Simulation summary

Compound, Symmetry, Functional, Bulk elastic modulus [GPa]
Y5Ir2Sb, #140, GGA-PBEsol, 70